Simulation summary

Mo₂Rh₃ (space group I4/mmm) by PET-OMat-S (machine-learned potential) -> C11 188.3 GPa, C12 367.6 GPa, C13 163.0 GPa, C33 366.2 GPa, C44 71.32 GPa
NaLaPb2O6 (space group P4/mmm) by revTPSS (remark: doubtful: it includes the strain energy of another functional's geometry) -> formation energy -1.5 eV per atom
C₁₄H₈Se₂ (space group Pbca) by HSE06+D3 -> longest center-to-vertex distance in the Se coordination polyhedron 1.874 Å
YLuH₂O₂S₂ (space group Pm), -1.2% (001) biaxial strain by HSE06 hybrid DFT -> calculated energy band gap 3.7 eV